We ran rev-vdW-DF2//r2SCAN+rVV10 on a neutral Bi atom on Si's site in hydrogen-terminated Si(001)-2×1 surface, in-plane strain −1.5% (positive = tensile) (surface supercell of 2.29 nm²) (remark: r2SCAN+rVV10 missed its lab check; the dopant has lost some of that site's bonds) and found that its segregation energy from the ninth atomic layer to the top atomic layer (negative if favourable) is -0.29 eV. We ran rev-vdW-DF2//r2SCAN+rVV10 on a neutral N atom on Si's site in H-covered Si(001)-2×1, strained by +1.5% in its plane (2.44 nm² cell) (remark: r2SCAN+rVV10 missed its lab check; includes a rearrangement of the surface) and found that its segregation energy from the ninth atomic layer to the top atomic layer (negative if favourable) is -0.85 eV, its segregation energy from the ninth atomic layer to the third atomic layer (between the dimer rows) (negative if favourable) is 0.27 eV, its segregation energy from the ninth atomic layer to the third atomic layer (under a dimer row) (negative if favourable) is -0.50 eV, its segregation energy from the ninth atomic layer to the fourth atomic layer (between the dimer rows) (negative if favourable) is 0.21 eV, its segregation energy from the ninth atomic layer to the fourth atomic layer (under a dimer row) (negative if favourable) is -0.25 eV and its segregation energy from the ninth atomic layer to the sixth atomic layer (negative if favourable) is 0.01 eV. When a neutral Bi atom on Ge's site in H-terminated Ge(001)-(2×1) (surface supercell of 1.28 nm²) is calculated with rev-vdW-DF2//r2SCAN+rVV10 (remark: r2SCAN+rVV10 missed its lab check; includes a rearrangement of the surface), the segregation energy from the ninth atomic layer to the top atomic layer (negative if favourable) is -0.16 eV. We ran RPBE//r2SCAN+rVV10 on a neutral S atom on Si's site in hydrogen-terminated Si(001)-2×1 surface, in-plane strain +1.5% (positive = tensile) (surface supercell of 2.44 nm²) (remark: r2SCAN+rVV10 missed its lab check; includes a rearrangement of the surface; may include the trapping of the dopant's carrier) and found that its segregation energy from the ninth atomic layer to the top atomic layer (negative if favourable) is -0.45 eV, its segregation energy from the ninth atomic layer to the second atomic layer (negative if favourable) is -0.20 eV, its segregation energy from the ninth atomic layer to the third atomic layer (between the dimer rows) (negative if favourable) is 0.10 eV and its segregation energy from the ninth atomic layer to the third atomic layer (under a dimer row) (negative if favourable) is -0.30 eV. We ran r2SCAN+rVV10 on a neutral As atom on Si's site in H-covered 3C-SiC(001)-2×1 (1.52 nm² cell) (remark: this method missed its lab check; a carrier lies partly on the slab's underside) and found that its segregation energy from the ninth atomic layer to the top atomic layer (negative if favourable) is -0.72 eV, its segregation energy from the ninth atomic layer to the third atomic layer (between the dimer rows) (negative if favourable) is 0.09 eV, its segregation energy from the ninth atomic layer to the third atomic layer (under a dimer row) (negative if favourable) is 0.20 eV and its segregation energy from the ninth atomic layer to the top atomic layer, with that site's H gone to the gas as ½ H2 (negative if favourable) is -2.51 eV. We ran rev-vdW-DF2//r2SCAN+rVV10 on a neutral N atom on Ge's site in Cl-terminated Ge(001)-(2×1) (surface supercell of 1.28 nm²) (remark: r2SCAN+rVV10 missed its lab check) and found that its segregation energy from the ninth atomic layer to the top atomic layer (negative if favourable) is 0.69 eV, its segregation energy from the ninth atomic layer to the third atomic layer (under a dimer row) (negative if favourable) is -0.42 eV, its segregation energy from the ninth atomic layer to the fourth atomic layer (under a dimer row) (negative if favourable) is -0.31 eV, its segregation energy from the ninth atomic layer to the sixth atomic layer (negative if favourable) is -0.05 eV and its segregation energy from the ninth atomic layer to the top atomic layer, with that site's Cl gone to the gas as ½ Cl2 (negative if favourable) is 0.33 eV.